Simulation summary

HISS run on Si dangling bond (backed by two O and one Si) with added S near the interface of SiO2 on Si(110), 1.4 Å deep in a-SiO₂, measured from interface 1 (remark: one site in one model; a lower structure may be missing; the passivant also bonds to other atoms; the same calculation in HSE06 missed its lab check) finished: energy of the +1/-1 charge transition level above the valence-band maximum of silicon = 0.35 eV